| Compound | Case | Theory | Remark | Quadrupole coupling C_Q of ¹⁷O [MHz] |
|---|---|---|---|---|
| amorphous InGaZnO4 (cooled at 270 K/ps) | O atom (bonded to 1 In and 3 Zn; 3.06 Å from the defect) at interstitial H (charge -1; as H on metal; nearest metals Zn at 1.6 Å, In at 1.9 Å, Zn at 2.9 Å, In at 3.1 Å and Ga at 3.2 Å) | HSE06 on r²SCAN geometries | such values missed their lab check; a learned potential made the glass; usually not the lowest form at this charge; the sign means little, as η is near 1 | -1.78 |